Simulation summary

* SnC (P63mc), N substituting for C (site 2 of 3), 1 in 18: DFT-r2SCAN lattice constant a 3.570 Å, length of lattice vector c 17.52 Å, ⟨d_NN⟩ (dopant site, 4-fold coordination) 2.202 Å, ΔV/V (per-atom volumes) 0.255 %
* hafnium dioxide (HfO2) (P42/nmc, no. 137), niobium atom occupying a hafnium lattice site (NbHf), sublattice concentration 1/8: DFT-r2SCAN lattice constant a 3.562 Å, length of lattice vector c 5.151 Å, ⟨d_NN⟩ (dopant site, 4-fold coordination) 2.007 Å, ΔV/V (per-atom volumes) -0.371 %
* Li2In2SeS3 (C2), P substituting for S (site 2 of 2), 8.33% P: DFT-r2SCAN lattice constant a 12.81 Å, lattice parameter b 5.781 Å, length of lattice vector c 5.788 Å, ⟨d_NN⟩ (dopant site, 4-fold coordination) 2.570 Å, ΔV/V (per-atom volumes) 0.667 %
* molybdenum mononitride (MoN) (P63/mmc, no. 194), tungsten atom occupying a molybdenum lattice site (WMo) (site 1 of 2), W doping level: 25%: DFT-PBEsol lattice constant a 2.835 Å, length of lattice vector c 11.34 Å, ⟨d_NN⟩ (dopant site, 6-fold coordination) 2.121 Å, ΔV/V (per-atom volumes) 0.551 %